Relaxed structures from a DFT study of randomly placed Zr vacancies in Zr2Si (I4/mcm); 6.2 per 100 lattice sites, or 9% of the Zr sites, begun with parallel moments

They can include metastable forms, forms that only their symmetry keeps from distorting, and reference structures, such as a clean host or a free molecule. Many lattices were held, and may come from another functional. Learned potentials proposed many of the starting structures, and made any amorphous part.

A periodic cell (70 Si and 127 Zr atoms), relaxed in PBEsol with the lattice free:
197
Lattice="-12.9553 -6.4871 5.3053 -6.476 12.9778 -5.2963 -3.2303 -9.7293 -13.2408" pbc="T T T"
Si -9.709 3.243 -17.221
Zr -8.675 -1.053 -15.899
Zr -10.746 1.023 -15.888
Si -9.771 -3.319 -14.582
Si -12.956 -0.022 -14.565
Si -9.759 3.233 -14.553
Zr -15.169 -5.509 -13.315
Zr -10.735 -1.053 -13.286
Zr -15.178 1.047 -13.261
Zr -8.655 1.024 -13.269
Zr -4.267 -7.514 -13.229
Zr -8.715 -5.476 -13.182
Zr -18.316 -4.306 -13.217
Zr -5.457 -4.271 -13.229
Zr -12.122 -4.107 -13.219
Zr -20.416 -2.238 -13.218
Zr -7.524 -2.234 -13.235
Zr -17.215 -1.024 -13.233
Si -12.968 -0.028 -12.082
Si -9.768 -3.254 -11.952
Si -16.064 -3.227 -11.988
Si -9.747 3.239 -11.971
Si -9.76 -9.731 -11.912
Si -19.376 -6.486 -11.873
Si -12.988 -6.469 -11.912
Si -6.488 -6.494 -11.903
Si -6.475 -0.001 -11.93
Zr -8.7 -1.025 -10.663
Zr -10.807 1.051 -10.717
Zr -7.502 2.199 -10.679
Zr -10.74 -11.939 -10.583
Zr -7.523 -10.776 -10.634
Zr -18.393 -8.721 -10.586
Zr -5.466 -8.71 -10.629
Zr -8.706 -7.503 -10.567
Zr -15.265 -7.398 -10.582
Zr -4.267 -5.468 -10.579
Zr -10.792 -5.411 -10.562
Zr -20.46 -4.263 -10.59
Zr -13.967 -4.285 -10.593
Zr -7.533 -4.272 -10.581
Zr -18.354 -2.201 -10.593
Zr -5.476 -2.205 -10.574
Zr -11.867 -2.117 -10.573
Zr -15.024 -1.119 -10.551
Zr -21.64 -1.027 -10.577
Zr -17.16 0.996 -10.594
Zr -13.959 2.197 -10.555
Zr -8.629 5.416 -10.562
Zr -13.968 -10.738 -10.54
Zr -11.936 -8.653 -10.543
Zr -11.915 4.302 -10.516
Si -16.173 -9.699 -9.261
Si -19.392 -6.497 -9.287
Si -19.415 0.014 -9.267
Si -16.189 3.238 -9.281
Si -9.636 3.179 -9.274
Si -12.95 -12.98 -9.243
Si -9.692 -9.703 -9.239
Si -12.975 -6.466 -9.236
Si -6.493 -6.52 -9.248
Si -16.108 -3.267 -9.225
Si -9.759 -3.205 -9.232
Si -6.53 0.052 -9.232
Si -6.381 6.423 -9.248
Si -12.881 -0.026 -9.143
Zr -18.35 -4.288 -7.964
Zr -5.458 -4.28 -7.967
Zr -7.503 -2.206 -7.983
Zr -17.204 -1.021 -7.962
Zr -8.943 0.761 -7.975
Zr -11.896 2.24 -8.022
Zr -5.598 2.402 -7.954
Zr -13.993 4.295 -7.995
Zr -8.665 7.493 -7.951
Zr -15.169 -11.942 -7.926
Zr -11.919 -10.747 -7.934
Zr -7.379 -8.821 -7.927
Zr -13.988 -8.678 -7.923
Zr -17.214 -7.523 -7.877
Zr -10.72 -7.469 -7.929
Zr -4.246 -7.492 -7.935
Zr -15.173 -5.491 -7.881
Zr -2.201 -5.459 -7.925
Zr -8.685 -5.407 -7.923
Zr -12.071 -4.149 -7.929
Zr -20.445 -2.236 -7.944
Zr -4.309 -1.016 -7.927
Zr -15.103 1.075 -7.924
Zr -18.383 2.233 -7.931
Zr -10.779 5.398 -7.897
Si -9.537 3.204 -6.791
Si -16.149 -3.248 -6.671
Si -9.729 -3.194 -6.653
Si -6.523 0.027 -6.669
Si -6.393 6.414 -6.733
Si -12.946 -12.967 -6.599
Si -16.198 -9.724 -6.582
Si -9.692 -9.718 -6.626
Si -12.955 -6.461 -6.618
Si -6.482 -6.485 -6.609
Si -3.273 -3.233 -6.588
Si -19.403 0.005 -6.632
Si -12.856 0.089 -6.636
Si -16.151 3.281 -6.591
Si -13 6.454 -6.582
Si -9.714 9.712 -6.624
Zr -15.011 -1.108 -5.477
Zr -18.343 -2.213 -5.365
Zr -17.149 1.017 -5.361
Zr -13.967 -10.738 -5.276
Zr -11.922 -8.677 -5.272
Zr -15.18 -7.487 -5.26
Zr -8.69 -7.525 -5.289
Zr -4.212 -5.501 -5.28
Zr -17.245 -5.409 -5.257
Zr -10.804 -5.405 -5.293
Zr -13.987 -4.282 -5.287
Zr -5.582 -2.296 -5.279
Zr -11.851 -2.117 -5.304
Zr -2.231 -1.008 -5.291
Zr -4.327 1.084 -5.315
Zr -7.557 2.131 -5.304
Zr -20.446 2.206 -5.277
Zr -13.864 2.323 -5.254
Zr -18.393 4.276 -5.284
Zr -5.395 4.306 -5.323
Zr -8.558 5.334 -5.346
Zr -10.735 7.471 -5.313
Zr -7.477 8.659 -5.309
Zr -8.693 -1.015 -5.229
Zr -10.72 1.097 -5.192
Si -6.471 -6.438 -4.017
Si -9.74 -3.244 -3.964
Si -3.271 -3.243 -3.984
Si -13.018 6.454 -4.041
Si -9.714 9.706 -4.007
Si -16.204 -9.724 -3.945
Si -12.954 -6.445 -3.919
Si -16.188 -3.17 -3.895
Si -13.061 0.032 -3.892
Si -6.472 0.014 -3.95
Si -16.121 3.165 -3.945
Si -3.294 3.23 -3.917
Si -6.479 6.431 -3.923
Si -9.562 3.277 -3.85
Zr -10.837 5.38 -2.776
Zr -10.721 -7.479 -2.679
Zr -8.646 -5.374 -2.74
Zr -1.027 -2.223 -2.653
Zr -10.784 -1.016 -2.696
Zr -4.299 -1.036 -2.651
Zr -16.865 -0.744 -2.668
Zr -8.724 0.988 -2.661
Zr -2.24 1.012 -2.652
Zr -18.415 2.205 -2.658
Zr -5.623 2.35 -2.655
Zr -8.725 7.475 -2.732
Zr -11.92 8.685 -2.659
Zr -13.981 -8.683 -2.619
Zr -15.198 -5.439 -2.625
Zr -5.47 -4.271 -2.597
Zr -12.049 -4.136 -2.629
Zr -7.572 -2.15 -2.562
Zr -11.868 2.17 -2.571
Zr -13.962 4.282 -2.594
Zr -17.208 5.419 -2.589
Zr -4.255 5.461 -2.642
Zr -15.16 7.507 -2.582
Si -16.211 -3.188 -1.385
Si -12.922 -6.445 -1.31
Si -9.767 -3.256 -1.297
Si -12.954 -0.057 -1.318
Si -6.507 0.037 -1.303
Si -16.2 3.191 -1.327
Si -3.285 3.223 -1.325
Si -9.654 3.28 -1.296
Si -12.867 6.517 -1.282
Zr -14.033 2.118 -0.111
Zr -10.65 -5.514 0.012
Zr -7.504 -4.303 0.003
Zr -5.443 -2.224 0.007
Zr -2.226 -1.036 0.002
Zr -10.654 0.981 0.033
Zr -4.309 1.025 0.012
Zr -18.403 4.257 0.021
Zr -13.998 -4.282 0.059
Zr -11.934 -2.235 0.09
Zr -15.134 -1.067 0.098
Zr -17.207 0.992 0.065
Zr -7.508 2.247 0.09
Si -12.928 -6.483 1.33
Si -9.714 -3.244 1.338
Si -12.911 0.044 1.366
Zr -11.925 -4.282 2.667
Zr -13.991 -2.209 2.667
Si -12.951 -6.489 3.991

A periodic cell (70 Si and 127 Zr atoms), relaxed in PBEsol with the lattice free:
197
Lattice="-3.2433 -3.2375 -13.1978 -3.2454 -16.2331 2.6516 -16.2394 3.2478 2.642" pbc="T T T"
Si -6.512 -6.518 -11.858
Si -9.754 -3.252 -11.893
Si -3.259 -3.262 -11.885
Zr -8.689 -14.036 -10.556
Zr -10.8 -11.951 -10.554
Zr -5.575 -8.819 -10.558
Zr -8.758 -7.488 -10.581
Zr -10.818 -5.468 -10.596
Zr -4.291 -5.493 -10.565
Zr -7.558 -4.286 -10.553
Zr -5.487 -2.214 -10.557
Zr -15.209 -1.044 -10.589
Zr -7.516 -17.243 -10.511
Zr -11.938 -8.7 -10.53
Zr -13.947 -4.221 -10.534
Si -6.488 -12.947 -9.255
Si -9.707 -9.732 -9.274
Si -16.215 -3.261 -9.258
Si -3.253 -3.257 -9.27
Si -9.788 -3.24 -9.272
Si -9.737 -16.23 -9.232
Si -13.006 -12.987 -9.227
Si -16.243 -9.766 -9.208
Si -19.502 -6.49 -9.206
Si -12.996 -6.472 -9.222
Si -6.512 -6.519 -9.243
Zr -20.554 -15.172 -7.959
Zr -10.779 -13.98 -7.973
Zr -8.666 -11.897 -7.999
Zr -11.935 -10.777 -7.957
Zr -10.783 -1.032 -7.951
Zr -11.949 -17.258 -7.913
Zr -14.025 -15.17 -7.901
Zr -7.551 -15.162 -7.905
Zr -15.289 -12.056 -7.903
Zr -21.675 -11.908 -7.862
Zr -18.452 -10.748 -7.883
Zr -20.488 -8.719 -7.906
Zr -14.019 -8.705 -7.949
Zr -7.535 -8.712 -7.853
Zr -17.261 -7.53 -7.894
Zr -10.783 -7.538 -7.898
Zr -4.281 -7.515 -7.924
Zr -15.199 -5.465 -7.912
Zr -8.743 -5.467 -7.908
Zr -18.477 -4.27 -7.921
Zr -11.955 -4.286 -7.86
Zr -5.465 -4.266 -7.908
Zr -14.026 -2.224 -7.889
Zr -7.527 -2.199 -7.927
Zr -17.25 -1.013 -7.944
Zr -5.461 -10.767 -7.85
Si -16.237 -16.243 -6.636
Si -9.745 -16.172 -6.577
Si -19.461 -12.975 -6.583
Si -12.986 -12.896 -6.562
Si -16.176 -9.783 -6.585
Si -19.511 -6.492 -6.598
Si -12.98 -6.51 -6.567
Si -6.497 -6.495 -6.592
Si -16.238 -3.25 -6.599
Si -9.734 -3.22 -6.571
Si -3.203 -3.192 -6.565
Si -12.993 0.002 -6.608
Si -6.547 -13.003 -6.542
Si -9.784 -9.781 -6.537
Zr -7.527 -17.283 -5.335
Zr -18.441 -15.188 -5.302
Zr -11.978 -15.17 -5.275
Zr -5.443 -15.218 -5.311
Zr -21.718 -14.001 -5.289
Zr -10.58 -12.137 -5.276
Zr -4.312 -11.96 -5.271
Zr -7.513 -10.766 -5.256
Zr -5.434 -8.709 -5.268
Zr -8.734 -7.557 -5.299
Zr -15.192 -7.5 -5.289
Zr -10.775 -5.463 -5.286
Zr -17.27 -5.44 -5.298
Zr -4.288 -5.435 -5.314
Zr -18.442 -2.192 -5.258
Zr -11.985 -2.22 -5.274
Zr -5.476 -2.228 -5.306
Zr -15.221 -1.033 -5.329
Zr -8.69 -0.985 -5.304
Zr -17.296 1.041 -5.342
Zr -15.186 -14.022 -5.229
Zr -17.274 -11.932 -5.201
Zr -20.496 -10.727 -5.248
Zr -12.058 -8.808 -5.246
Zr -18.387 -8.689 -5.236
Zr -14.017 -4.29 -5.243
Zr -7.546 -4.296 -5.234
Si -9.711 -16.195 -3.969
Si -19.502 -12.985 -3.975
Si -12.96 -12.9 -3.991
Si -9.776 -9.774 -3.975
Si -3.238 -9.695 -3.953
Si -9.718 -3.197 -3.993
Si -3.197 -3.231 -3.995
Si -13.067 0.035 -3.953
Si -6.522 -13.02 -3.941
Si -16.183 -9.686 -3.92
Si -19.456 -6.486 -3.936
Si -12.972 -6.474 -3.91
Si -6.508 -6.511 -3.94
Si -16.229 -3.22 -3.917
Zr -14.024 -15.181 -2.651
Zr -4.261 -14.029 -2.712
Zr -10.763 -7.538 -2.677
Zr -18.475 -4.239 -2.687
Zr -7.487 -2.171 -2.691
Zr -10.864 -1.023 -2.723
Zr -5.684 -17.056 -2.635
Zr -17.275 -13.991 -2.639
Zr -10.785 -13.991 -2.588
Zr -15.188 -11.914 -2.621
Zr -8.694 -11.925 -2.569
Zr -18.457 -10.81 -2.608
Zr -11.921 -10.775 -2.576
Zr -5.442 -10.789 -2.614
Zr -13.962 -8.694 -2.574
Zr -7.528 -8.724 -2.619
Zr -4.243 -7.436 -2.597
Zr -15.279 -5.517 -2.62
Zr -5.473 -4.264 -2.645
Zr -13.991 -2.261 -2.617
Zr -1.052 -2.178 -2.601
Zr -4.278 -1.079 -2.574
Zr -17.137 -0.87 -2.639
Zr -11.795 -4.269 -2.539
Si -9.646 -16.2 -1.37
Si -19.52 -13.069 -1.286
Si -12.986 -12.986 -1.284
Si -6.44 -13.022 -1.312
Si -3.252 -9.76 -1.313
Si -16.214 -9.713 -1.31
Si -9.733 -9.714 -1.287
Si -12.941 -6.454 -1.3
Si -6.559 -6.498 -1.345
Si -3.234 -3.314 -1.348
Si -16.296 -3.201 -1.333
Si -13.016 0.017 -1.326
Si -6.511 0.008 -1.311
Si -9.499 -2.416 -0.917
Zr -18.394 -8.636 -0.107
Zr -10.667 0.881 -0.061
Zr -11.941 -15.222 -0.038
Zr -15.197 -14.001 0.013
Zr -8.657 -14.036 0.005
Zr -4.125 -12.094 -0.007
Zr -10.749 -11.981 0.021
Zr -17.304 -11.909 0.046
Zr -7.487 -10.76 -0.001
Zr -11.944 -8.701 0.012
Zr -5.441 -8.69 0.007
Zr -2.2 -7.568 0.011
Zr -15.153 -7.507 0.046
Zr -8.773 -7.472 0.031
Zr -4.354 -5.437 -0.018
Zr -14.097 -4.283 -0.004
Zr -7.573 -4.291 -0.02
Zr -1.074 -4.321 0.009
Zr -12.046 -2.206 0.032
Zr -5.48 -2.246 -0.026
Zr -2.238 -1.06 0.003
Zr -15.185 -1.042 0.045
Zr -5.463 -15.244 0.07
Zr -14.017 -10.774 0.051
Zr -17.259 -5.457 0.063
Si -19.507 -13.07 1.259
Si -12.983 -13.043 1.337
Si -6.449 -12.983 1.309
Si -3.256 -9.756 1.315
Si -9.735 -9.738 1.317
Si -12.947 -6.477 1.326
Si -6.511 -6.5 1.319
Si -9.827 -3.324 1.295
Si -16.282 -3.237 1.319
Si -12.942 0.004 1.317
Si -16.283 -9.734 1.353
Zr -7.533 -15.211 2.644
Zr -17.285 -14.039 2.625
Zr -10.761 -14.026 2.64
Zr -8.697 -11.972 2.634
Zr -11.952 -10.807 2.629
Zr -14.025 -8.714 2.615
Zr -17.247 -7.486 2.63
Zr -14.022 -2.231 2.639
Zr -15.217 1.005 2.622
Zr -15.171 -11.971 2.675
Zr -10.771 -7.547 2.701
Zr -15.203 -5.469 2.654
Zr -11.97 -4.287 2.659
Si -16.253 -9.758 3.946
Si -12.977 -13.075 3.98
Si -19.494 -12.973 3.979

A periodic cell (70 Si and 127 Zr atoms), relaxed in PBEsol with the lattice free:
197
Lattice="-12.9409 6.4787 0.0048 3.234 9.7255 13.2628 3.2376 9.7125 -13.2539" pbc="T T T"
Si 3.235 9.8 -11.911
Zr 1.032 10.785 -10.588
Zr -2.188 11.945 -10.595
Zr -4.242 13.989 -10.589
Zr -7.488 15.206 -10.593
Si -3.235 9.717 -9.282
Si 3.222 9.748 -9.253
Si -6.469 12.968 -9.277
Si 0.02 12.997 -9.25
Si -3.213 16.215 -9.25
Zr -7.529 10.735 -7.974
Zr 1.004 8.655 -7.939
Zr -1.017 10.739 -7.916
Zr -4.248 11.937 -7.936
Zr 2.216 11.967 -7.909
Zr -8.699 13.985 -7.942
Zr -2.207 13.983 -7.916
Zr -5.445 15.198 -7.928
Zr 1.071 15.21 -7.896
Zr -7.494 17.274 -7.895
Si 0.015 6.419 -6.662
Si -3.257 9.703 -6.65
Si -6.467 12.966 -6.656
Si 3.211 9.724 -6.628
Si 0.006 12.973 -6.581
Si -3.215 16.206 -6.594
Si -6.474 19.531 -6.619
Zr -4.27 7.471 -5.363
Zr -7.528 8.642 -5.399
Zr -5.473 10.729 -5.35
Zr -8.672 11.87 -5.38
Zr 2.202 7.475 -5.318
Zr -1.081 8.601 -5.306
Zr 0.999 10.698 -5.303
Zr -2.209 11.872 -5.251
Zr -4.27 13.984 -5.276
Zr 2.244 14.034 -5.278
Zr -7.516 15.151 -5.328
Zr -0.982 15.212 -5.271
Zr -5.436 17.251 -5.338
Zr 1.134 17.315 -5.262
Zr -2.171 18.448 -5.285
Zr 1.052 4.244 -5.25
Zr -8.677 18.381 -5.238
Zr -7.478 21.701 -5.177
Si -9.625 9.666 -3.981
Si -0.01 12.932 -3.969
Si -3.254 16.21 -3.966
Si 0.02 6.455 -3.928
Si -3.297 9.63 -3.92
Si -6.533 12.946 -3.942
Si -9.708 16.135 -3.927
Si -6.483 19.416 -3.931
Si 3.229 16.276 -3.844
Zr -1.018 4.226 -2.735
Zr -4.183 5.561 -2.664
Zr -8.899 7.264 -2.676
Zr 0.987 8.702 -2.675
Zr -11.872 8.758 -2.666
Zr -5.7 8.9 -2.658
Zr -4.311 11.925 -2.662
Zr -10.537 12.011 -2.731
Zr -5.532 15.214 -2.658
Zr -4.23 18.447 -2.653
Zr 2.187 11.881 -2.648
Zr -2.239 14.005 -2.65
Zr 4.241 14.026 -2.631
Zr 1.012 15.126 -2.633
Zr -1.032 17.223 -2.641
Zr 5.482 17.23 -2.559
Zr -2.178 20.511 -2.642
Zr -5.431 21.623 -2.628
Si -9.511 9.707 -1.466
Si -6.489 6.553 -1.397
Si -3.359 9.677 -1.382
Si 3.187 9.684 -1.365
Si -0.022 12.888 -1.358
Si -6.508 12.977 -1.355
Si -3.206 3.272 -1.323
Si -3.257 16.196 -1.333
Si 3.226 16.241 -1.306
Si -6.479 19.408 -1.343
Si 0.053 19.446 -1.321
Si -3.221 22.743 -1.311
Si 0.286 5.992 -1.2
Zr 2.221 13.966 -0.052
Zr -8.665 18.354 -0.111
Zr -0.888 2.419 0.026
Zr -5.411 4.335 -0.005
Zr -2.21 5.478 0.021
Zr -4.321 7.521 0.036
Zr 2.316 7.485 -0.041
Zr 0.902 10.647 0.007
Zr -8.64 11.874 0.02
Zr -2.197 11.885 -0.036
Zr -4.266 13.98 -0.017
Zr -0.999 15.144 0.013
Zr -7.524 15.183 0.032
Zr -5.45 17.213 0.036
Zr 1.035 17.233 0.01
Zr -2.204 18.422 -0.002
Zr -4.26 20.475 0.009
Zr -7.482 21.664 0.014
Zr -0.985 21.69 0.023
Zr -5.417 23.78 0.017
Zr -8.645 5.488 0.071
Zr -10.682 7.537 0.081
Zr -7.525 8.681 0.086
Zr -5.463 10.767 0.074
Zr 4.282 18.447 0.062
Zr 2.242 20.512 0.07
Si -0.062 6.754 1.041
Si -3.189 3.288 1.341
Si -9.743 9.741 1.347
Si -3.189 9.695 1.272
Si 3.148 9.813 1.299
Si 0.08 12.88 1.332
Si -6.467 12.992 1.348
Si -3.23 16.18 1.322
Si 3.245 16.174 1.336
Si -6.519 19.435 1.335
Si 0.004 19.452 1.344
Si -3.229 22.691 1.347
Si -6.459 6.508 1.402
Zr -10.905 11.928 2.463
Zr 1.093 8.614 2.602
Zr -1.021 10.729 2.617
Zr -4.232 11.931 2.637
Zr -2.169 13.941 2.631
Zr 4.144 13.881 2.587
Zr -8.731 14.028 2.559
Zr 1.036 15.129 2.634
Zr -5.473 15.195 2.64
Zr -7.575 17.219 2.645
Zr -1.004 17.203 2.636
Zr 5.458 17.239 2.641
Zr -4.281 18.411 2.635
Zr -5.47 21.655 2.642
Zr -1.034 4.42 2.713
Zr -4.202 5.522 2.672
Zr -8.682 7.56 2.704
Zr -2.09 7.57 2.659
Zr -5.417 8.74 2.676
Zr -11.931 8.75 2.726
Zr -7.529 10.792 2.67
Zr 2.229 18.409 2.655
Zr -2.218 20.468 2.653
Si -3.147 9.714 4.03
Si 3.09 9.699 4.04
Si -9.716 9.838 4.046
Si 0.089 12.847 3.978
Si -6.522 12.976 3.987
Si 3.24 16.141 3.963
Si -3.227 16.177 3.957
Si -6.562 19.422 3.958
Si 0.085 6.669 4.167
Zr 0.991 4.321 5.348
Zr -4.238 7.517 5.333
Zr -7.466 8.727 5.34
Zr -5.373 10.762 5.314
Zr -2.186 11.964 5.284
Zr -10.352 13.65 5.334
Zr -4.295 13.978 5.293
Zr -1.003 15.087 5.279
Zr -7.533 15.228 5.31
Zr -5.474 17.216 5.275
Zr 1.017 17.213 5.307
Zr -2.222 18.409 5.287
Zr -8.901 18.504 5.301
Zr -7.493 21.645 5.289
Zr 0.234 9.612 5.385
Si 3.093 9.684 6.497
Si 0.097 12.827 6.512
Si 0.096 6.636 6.602
Si -3.122 9.735 6.592
Si -6.534 12.963 6.583
Si -3.223 16.181 6.576
Si -6.544 19.407 6.552
Zr 1.089 15.037 7.839
Zr -4.226 11.968 7.944
Zr -5.438 15.184 7.887
Zr -7.593 17.266 7.874
Zr -7.504 10.804 7.968
Zr -1.011 10.777 8.001
Zr 2.163 11.828 8.043
Zr -2.158 14.008 7.956
Zr 1.16 8.643 8.081
Zr -8.602 14.12 8.096
Si -3.175 9.742 9.349
Si -6.444 13.017 9.332
Si -0.004 12.959 9.346
Si -3.246 16.253 9.323
Si -9.644 16.233 9.472
Zr -2.199 11.989 10.64
Zr -4.213 14.013 10.613
Zr 0.993 10.721 10.679
Si 3.244 9.834 11.996
